Simulation summary

## a-MgAl$_2$O$_4$, one N2 molecule
r2SCAN on r2SCAN+rVV10 geometries results
remark: not checked against measurements; a learned potential made the glass; in some cells a lower path may be missing, or what the saddle joins is unconfirmed, or the top is approximate, as no saddle converged, or the gas is partly an ion, which semilocal DFT favours
5-cell median of the bottleneck energy on the easiest permeation path through the glass, relative to the permeant in vacuum: 4.11 eV

## a-GeSe$_2$, one CO2 molecule
PBE0-D3(BJ) on r2SCAN+rVV10 geometries results
remark: not checked against measurements; a learned potential made the glass; in some cells counted from a lower form of the glass, or the top is approximate, as no saddle converged
5-cell median of the bottleneck energy on the easiest permeation path through the glass, relative to the permeant in vacuum: 0.37 eV
activation energy for diffusion, from the most stable site to the top of the easiest path through the glass (median of 5 cells): 0.78 eV

## a-La$_2$Si$_2$O$_7$, one N2 molecule, at one cell's bottleneck, centred 1.9 Å from the nearest atom of the undisturbed glass, closest contact N to O 2.39 Å
PBE0-D3(BJ) on r2SCAN+rVV10 geometries results
remark: not checked against measurements; a learned potential made the glass; bonds of the glass change; what the saddle joins is unconfirmed; a lower path may be missing; the top is approximate, as no saddle converged
permeation activation energy E$_P$ (maximum along the most favorable pathway through the glass, measured from the free gas): 2.34 eV
activation energy for diffusion, from the most stable site to the top of the easiest path through the glass: 1.90 eV

## amorphous SiOₓ with x = 1.75 (modelled as Si40O70), one HF molecule, at one cell's bottleneck, in a ring of 10 Si and 9 O atoms, centred 1.97 Å from the nearest atom of the undisturbed glass, closest contact H to O 1.49 Å
r2SCAN+rVV10 results
remark: not checked against measurements; the glass is a bond-switching model
permeation activation energy E$_P$ (maximum along the most favorable pathway through the glass, measured from the free gas): 0.07 eV
activation energy for diffusion, from the most stable site to the top of the easiest path through the glass: 0.56 eV
zero-point energy correction to the permeation barrier: 0.08 eV

## borosilicate glass with an atomic ratio B:Si = 4:15 (modeled as Si$_{30}$B$_8$O$_{72}$), one CO2 molecule, at one cell's bottleneck, in a ring of 9 Si, 1 B and 10 O atoms, centred 1.81 Å from the nearest atom of the undisturbed glass, closest contact C to O 2.49 Å
PBE0-D3(BJ) on r2SCAN+rVV10 geometries results
remark: not checked against measurements; the glass is a bond-switching model
permeation activation energy E$_P$ (maximum along the most favorable pathway through the glass, measured from the free gas): 0.73 eV
activation energy for diffusion, from the most stable site to the top of the easiest path through the glass: 1.18 eV

## a-TiSi$_2$O$_6$, one Cl2 molecule, at one cell's bottleneck, in a ring of 2 Ti, 4 Si and 6 O atoms, centred 2.27 Å from the nearest atom of the undisturbed glass, closest contact Cl to O 2.69 Å
r2SCAN+rVV10 results
remark: not checked against measurements; a learned potential made the glass; bonds of the glass change; for the intact gas, which may also react with the glass
permeation activation energy E$_P$ (maximum along the most favorable pathway through the glass, measured from the free gas): 1.40 eV
activation energy for diffusion, from the most stable site to the top of the easiest path through the glass: 2.03 eV
zero-point energy correction to the permeation barrier: 0.05 eV

## glassy SiO_x at x = 1.5 (Si$_{44}$O$_{66}$ structural model), one N2 molecule, at one cell's bottleneck, in a ring of 10 Si and 9 O atoms, centred 2.48 Å from the nearest atom of the undisturbed glass, closest contact N to O 2.71 Å
r2SCAN on r2SCAN+rVV10 geometries results
remark: not checked against measurements; the glass is a bond-switching model
permeation activation energy E$_P$ (maximum along the most favorable pathway through the glass, measured from the free gas): 0.38 eV
activation energy for diffusion, from the most stable site to the top of the easiest path through the glass: 0.44 eV

## a-As$_2$Se$_3$, one CO2 molecule, at one cell's bottleneck, centred 1.16 Å from the nearest atom of the undisturbed glass, closest contact O to As 2.84 Å
r2SCAN on r2SCAN+rVV10 geometries results
remark: not checked against measurements; a learned potential made the glass
permeation activation energy E$_P$ (maximum along the most favorable pathway through the glass, measured from the free gas): 1.25 eV
activation energy for diffusion, from the most stable site to the top of the easiest path through the glass: 0.98 eV